Simulation summary

| Compound | Space group | Functional | Result |
|---|---|---|---|
| Ba2MnTcO6 | R-3m | r2SCAN+U | ρ_calc 6.52 g/cm³; energy above the lowest-energy combination of other phases 40 meV per atom |
| MnGe4Te5 | Pmn21 | r2SCAN meta-GGA | volume 29.1 A^3/atom |